DFT results

We ran SevenNet-0 (machine-learned potential) on calcium lithium antimonide (CaLi4Sb2) in R-3m, rhombohedral and found that its K0 is 33 GPa.